Computed values

crystal; symmetry; system; functional; result
Zn2CoMn; P4/mmm; -; PBEsol+DMFT; "maximum dynamically screened moment of a d shell in the paramagnetic state 3.122 μ_B; max. instantaneous d moment 3.324 μ_B"
Mn2Rh2Co2AlGa; P-4m2; 1 + 1 superlattice; r2SCAN meta-GGA; "average DOS within approximately ±0.4 eV of the Fermi level 0.670 states/eV per atom; spin polarization ratio near the Fermi energy 3.97 %; isotropic shear modulus μ (Hill approximation) 94.85 GPa; VRH Young's modulus 239.5 GPa; largest local spin magnetic moment μ_spin 3.527 μ_B; orbital magnetic moment of the most magnetic element 0.022 μ_B"